DFT results

1. Cd6TeSSe4 (Cm): GLLB-SC electron effective mass 0.10 mₑ
2. Sn3Si5 (P-43m): WC electron effective mass 0.16 mₑ
3. Sc6Al3InN10 (Pm): PBEsol (remark: doubtful) electron effective mass 0.43 mₑ
4. ZrPtS2Se2 (Pm), free-standing 2D crystal, 2 monolayers: r2SCAN+D3(BJ) electron effective mass 0.41 mₑ
5. Zn3Cd2S4Se (Cm): PBE electron effective mass 0.13 mₑ
6. Ba2PbAs2 (Cmc21): PBEsol (remark: doubtful: the gap is so narrow that the bands may be inverted) electron effective mass 0.38 mₑ
7. GeS2 (P42/nmc), sheet, 1 layer: PBE+D3(BJ) electron effective mass 0.31 mₑ
8. 1T-HfS2 (P-3m1), sheet, 3 layers: PBE+D3(BJ) electron effective mass 0.44 mₑ
9. WMoO6 (Pmc21): PBE electron effective mass 0.86 mₑ
10. Zr2AsP3S12 (Pm): PBEsol electron effective mass 0.76 mₑ
11. NaLiH4N2 (Fdd2): PBEsol electron effective mass 0.45 mₑ
12. Cd3SSeTe (Imm2): PBEsol electron effective mass 0.04 mₑ
13. LuVSe4 (I41/amd): LAK electron effective mass 0.57 mₑ
14. W2Se3S (Cm), free-standing 2D crystal, 2 monolayers: optB88-vdW (remark: doubtful) electron effective mass 0.53 mₑ
15. Cs4SnGeI7Cl5 (P1): PBEsol electron effective mass 0.39 mₑ
16. In2ScGaO6 (R3): PBEsol electron effective mass 0.29 mₑ
17. Al8Te3Se3S2 (Pm): PBE+D3(BJ) electron effective mass 0.60 mₑ
18. Al5InP3As3 (Cm): PBEsol (remark: doubtful) electron effective mass 0.32 mₑ
19. InAlGa2O6 (Cm): PBE+D3(BJ) electron effective mass 0.24 mₑ
20. Pb3Bi2Sb4Te12, sheet: r2SCAN electron effective mass 0.11 mₑ
21. Sr2TiHfO6 (I4/m): r2SCAN (remark: doubtful) electron effective mass 0.82 mₑ
22. Sc2AlGaO6 (R3): LDA (remark: doubtful) electron effective mass 0.65 mₑ
23. Mg2H4MoWO10 (P1): PBEsol (remark: doubtful) electron effective mass 5.00 mₑ
24. In2GaAlO6 (R3): PBEsol electron effective mass 0.22 mₑ
25. HfTiAs2Br2 (Pm): PBE+D3(BJ) electron effective mass 1.12 mₑ
26. BiSb3S3Te3 (Cm): r2SCAN+D3(BJ) (remark: doubtful: the gap is so narrow that the bands may be inverted) electron effective mass 0.17 mₑ
27. B2Al2AsPSb2 (R3m): PBEsol electron effective mass 0.32 mₑ
28. CaTiO3 (R-3): r2SCAN (remark: doubtful) electron effective mass 2.84 mₑ
29. Janus SnSSe (P3m1), sheet, 2 layers: PBEsol+D3(BJ) electron effective mass 0.32 mₑ
30. InGa2Al3P3As3 (Cm): PBEsol electron effective mass 0.11 mₑ
31. Ga2SeS (C2/m), free-standing 2D crystal, 2 monolayers: LDA electron effective mass 0.16 mₑ
32. ScInO3 (R3c): LDA electron effective mass 0.40 mₑ